Computed values

According to r2SCAN meta-GGA, Ga2Si2O7(110) surface (C2/m, monoclinic) (t_film = 14.5 Å) has an ionization energy of 8.25 eV.

According to DFT (PBEsol), a slab cut parallel to the (100) plane of Ba6CaMg (~10 Å slab cut parallel to {110} of the tetragonal parent structure, with Eu occupying the outermost Ca sites) has a calculated band gap of 0.00 eV.